Simulation summary

Task: estimate the ωB97X-D3(BJ) result for gaseous Co(OH)⁺ (quartet, cation of: hydroxocobalt).
Answer: Co–O separation 1.712 Å